When SiGeC2 (P-6m2) (-2.25% biaxial strain in the (10-10) plane) is calculated with rev-vdW-DF2 (remark: doubtful), the lowest Γ-point phonon frequency excluding acoustic modes (imaginary reported as negative) is 39.82 1/cm. We ran GFN1-xTB (tight binding) on ordered NiGe0.125Si0.875 (Pm) (+1% biaxial strain in the (100) plane) (remark: doubtful: it relaxed to a cell whose proportions differ from the given one's by over 8%) and found that its E(ε) − E(0) is 0.684 meV per atom and its mean in-plane stress (negative in compression) is 1.014 GPa. When ordered Hf0.5Zr0.5O2 (P2_1/c) is calculated with DFT (PBE), the calculated bandgap is 3.75 eV. When PtNi5Al2 (R-3m) (at 2 GPa) is calculated with EAM (force field), the atomic volume is 12.2 A^3/atom.